Crystal, Space group, Case, Method, Result
NiPt₃Te₄, Fmmm, biaxially strained by +2% in the (001) plane, r²SCAN, unit-cell edge length a 7.911 Å; lattice constant b 8.068 Å; unit cell dimension c 13.22 Å; D_calc 9.085 g/cm³; mean nearest-neighbour distance 2.557 Å; minimum distance from Ni to its nearest neighbors 2.521 Å
MgZr₂ScRu₂, I4mm, -, vdW-DF, density of states N(E) averaged over approximately EF ± 0.4 eV 0.672 states/eV per atom